1. Sc2Ti4O9 (Cc): HSE06 hybrid DFT electronic dielectric constant 4.99, RI 2.23, optical anisotropy Δn 0.050, sub-gap reflectivity R 0.146, electronic polarizability α_e 22.8 Å³ per formula unit